{"formula": "AlGaI₆Sn", "sg": "#146", "xc": "PBEsol+D3(BJ)", "remark": "doubtful: it includes the strain energy of another functional's geometry", "mixing energy relative to Ga₂SnI₆ and Al₂SnI₆ in the R3 structure [meV atom⁻¹]": -10.51}